Calculated properties

DFT (r2SCAN) gives the (103) facet of matlockite-type praseodymium oxychloride (top layer Cl, then PrO) a γ_surf of 0.66 J/m^2. r²SCAN with HSE06 band edges predicts that H at an interstitial site (H(i)) in Bi3SbO7 (space group P-1, triclinic) (at the defect's most favorable μ limit) has an E_form at the VBM (q = +1) of -1.34 eV and an E_form at the VBM (q = -1) of 4.22 eV. DFT (r2SCAN) gives the (101) facet of orthorhombic PdSn (top layer Sn, then Pd2Sn) a scalar surface stress ½ Tr f (positive if tensile) of 1.7 N/m. DFT (r2SCAN) predicts that the (111) facet of L21 Ni2MnAl (top layer half a layer of Ni, then Mn) has a WF of 4.17 eV. DFT (r2SCAN) predicts that a random solid solution of Sr0.5Y0.5PtSn (space group Pnma, orthorhombic) has a ΔH_mix of 18.0 meV per atom, an enthalpic interaction parameter of 0.216 eV per shared site, a D_calc of 9.64 g/cc and a unit-cell volume increase over the Vegard value of 0.0 %. DFT (r2SCAN) predicts that a random solid solution of Nb3SeS3 (space group P6_3/m, hexagonal) has an atomic volume of 20.1 Å3/atom. hybrid DFT (HSE06) gives a Si monovacancy (V(Si)) in Ag4CdSi2S7 (space group Cc, monoclinic) (Wyckoff position 4a (0.14, 0.19, 0.72)) a (2-/4-) level relative to the valence band maximum of 2.35 eV and a (2-/4-) level's depth below the conduction band minimum of 0.03 eV. r²SCAN+rVV10 gives the (100) facet of Ba2As2S5 (space group Pca2_1, orthorhombic) (top layer S (out of AsS), then As (out of AsS) and S) a γ_surf of 0.55 J/m^2.